DFT results

Crystal; Space group; Case; lab value; Method; Remark; E_surf [J m-2]
BaSrBiCl (110); P4/mmm; 9.9 Å thick layer; -; PET-OMat-S (machine-learned potential); -; 0.20
copper (001); -; 8.9 Å thick layer; Cu (Fm-3m): mean surface energy 1.67 J/m² (solid-vapour, used for boundary data at 1065 C); DFT (PBE); doubtful: it includes the strain energy of another functional's geometry; 1.48
MnCu2 (0001); P-3m1; 12.5 Å thick layer; -; MACE-MPA-0 (machine-learned potential); -; 1.35
CoFe; P2/c; (001) surface, 5.7 Å film; -; MEAM (force field); -; 2.37
magnesium metagermanate (001); C2/m; 22.9 Å thick layer; -; PET-OMAD-S (machine-learned potential); -; 1.39
PtPdTe4 (010); P2_1/c; 6.8 Å thick layer; -; PET-MAD-S 1.6+D3(BJ) (machine-learned potential); -; 0.37
polar orthorhombic zirconium oxide (100); -; 10.5 Å thick layer; ZrO2 (monoclinic, P21/c): mean surface energy 2.9 J/m² (surface enthalpy, hydrated surface, averaged over facets, calorimetry on nanoparticles); DFT (PBE); doubtful: it includes the strain energy of another functional's geometry; 1.13
hcp metallic rhodium (0001); -; 6.6 Å thick layer; -; revPBE; -; 2.00